Calculated properties

| crystal | theory | remark | result |
|---|---|---|---|
| a-Ge19S13Se40Si28 | r²SCAN+rVV10 | a learned potential made the glass | harmonic heat capacity (100 K) 0.237 J/(g K); harmonic heat capacity (150 K) 0.302 J/(g K); harmonic heat capacity (200 K) 0.343 J/(g K); harmonic heat capacity (250 K) 0.368 J/(g K); harmonic heat capacity (300 K) 0.385 J/(g K); harmonic heat capacity (400 K) 0.405 J/(g K) |
| a-SiCaOxNy (Si:Ca = 77:23, O:N = 48:52) | r²SCAN+rVV10 | a learned potential made the glass | harmonic heat capacity (500 K) 0.925 J/(g K); harmonic heat capacity (600 K) 0.983 J/(g K) |
| a-Al0.67Si0.27Zr0.06O1.665 | r²SCAN+rVV10 | a learned potential made the glass | harmonic heat capacity (500 K) 0.945 J/(g K); harmonic heat capacity (600 K) 0.998 J/(g K) |
| a-Al0.46Si0.38Hf0.16O1.77 | r²SCAN+rVV10 | a learned potential made the glass | harmonic heat capacity (500 K) 0.704 J/(g K); harmonic heat capacity (600 K) 0.743 J/(g K) |